DFT results

At the DFT-r2SCAN level, silicon substituting for germanium in Rh$_{3}$Ge$_{2}$ (P$\bar{3}$m1, #164) (1 out of 12) shows an energy of substitution of -0.8 eV. At the MACE-MPA-0 (machine-learned potential) level, manganese substituting for aluminum in Heusler NbRu$_{2}$Al (1 out of 8) shows an energy of substitution of 1.6 eV. At the HSE06+D3(BJ) level, tantalum substituting for niobium (site 1 of 2) in NbWS$_{4}$ (Cm, #8) (1 out of 6) shows an energy of substitution of -0.1 eV. According to MACE-MPA-0 (machine-learned potential), iron substituting for iridium (site 2 of 3) in La$_{4}$Ir$_{3}$Ga (Pmm2, #25) (1 out of 12) has an energy of substitution of 1.8 eV.